Computed values

Compound  Symmetry  Theory  Remark  Highest Γ-point phonon frequency [cm⁻¹]
GeC  R3m  r2SCAN  without LO-TO splitting  790